- lanthanum iridium copper antimonide (La₂Ir₃CuSb₄) in P4̄m2, No. 115: r2SCAN reflectivity (450 nm) 42 %, reflectivity (550 nm) 39 %, reflectivity (633 nm) 40 %, reflectivity (650 nm) 41 %
- manganese niobium sulfide (MnNb₄S₈) in P6₃/mmc, No. 194: r2SCAN reflectivity (450 nm) 37 %, reflectivity (550 nm) 35 %, reflectivity (633 nm) 32 %, reflectivity (650 nm) 32 %
- intermetallic Ta₂Tc in I4/mmm, No. 139: r2SCAN reflectivity (450 nm) 58 %, reflectivity (550 nm) 56 %, reflectivity (633 nm) 56 %, reflectivity (650 nm) 56 %
- intermetallic SrCu₄Ga₆ in P6̄m2, No. 187: r2SCAN reflectivity (450 nm) 70 %, reflectivity (550 nm) 69 %, reflectivity (633 nm) 72 %, reflectivity (650 nm) 72 %
- chromium manganese aluminum carbide (CrMn₂AlC) in P4/mmm, No. 123: r2SCAN reflectivity (450 nm) 41 %, reflectivity (550 nm) 44 %, reflectivity (633 nm) 48 %, reflectivity (650 nm) 48 %
- CaBi in C2/m: r2SCAN+rVV10 reflectivity (450 nm) 47 %, reflectivity (550 nm) 45 %, reflectivity (633 nm) 43 %, reflectivity (650 nm) 43 %
- CaNiCu2 in R3m: r2SCAN reflectivity (450 nm) 52 %, reflectivity (550 nm) 54 %, reflectivity (633 nm) 56 %, reflectivity (650 nm) 57 %
- silver gold fluoride (Ag₂AuF) in P4/mmm, No. 123: r2SCAN reflectivity (450 nm) 33 %, reflectivity (550 nm) 60 %, reflectivity (633 nm) 69 %, reflectivity (650 nm) 69 %
- intermetallic Mg₂In₃Sn₄ in C2/m, No. 12: r2SCAN reflectivity (450 nm) 76 %, reflectivity (550 nm) 75 %, reflectivity (633 nm) 74 %, reflectivity (650 nm) 74 %
- intermetallic BaIn₂Ga₂ in I4/mmm, No. 139: r2SCAN reflectivity (450 nm) 59 %, reflectivity (550 nm) 57 %, reflectivity (633 nm) 58 %, reflectivity (650 nm) 58 %
- Cu8Al in I4/mmm: r2SCAN reflectivity (450 nm) 55 %, reflectivity (550 nm) 68 %, reflectivity (633 nm) 84 %, reflectivity (650 nm) 87 %
- intermetallic V₂MoRh in Cmcm, No. 63: r2SCAN reflectivity (450 nm) 61 %, reflectivity (550 nm) 65 %, reflectivity (633 nm) 66 %, reflectivity (650 nm) 66 %
- intermetallic La₂Mg₃Ag₂ in C2/m, No. 12: r2SCAN reflectivity (450 nm) 59 %, reflectivity (550 nm) 64 %, reflectivity (633 nm) 66 %, reflectivity (650 nm) 66 %
- silver cobalt telluride (AgCoTe₂) in R3̄m, No. 166: r2SCAN+rVV10 reflectivity (450 nm) 40 %, reflectivity (550 nm) 39 %, reflectivity (633 nm) 44 %, reflectivity (650 nm) 44 %
- intermetallic Pd₃PtIn₂ in Cmmm, No. 65: r2SCAN reflectivity (450 nm) 54 %, reflectivity (550 nm) 57 %, reflectivity (633 nm) 61 %, reflectivity (650 nm) 61 %
- PtAuZn6 in C2/m: r2SCAN reflectivity (450 nm) 61 %, reflectivity (550 nm) 72 %, reflectivity (633 nm) 76 %, reflectivity (650 nm) 76 %